{"formula": "gas-phase reaction Lu(OH)3 → Lu(OH)2 + OH", "xc": "PBE0-D3(BJ)", "Lu-O distance to the leaving ligand in the reactant [Å]": 1.988, "total Wiberg-Mayer bond order to the leaving ligand": 0.94, "relaxed force constant of the bond that breaks [N/m]": 328, "Bader charge on the leaving ligand in the reactant [e]": -0.76, "electronic dissociation energy to unrelaxed fragments [kJ/mol]": 493}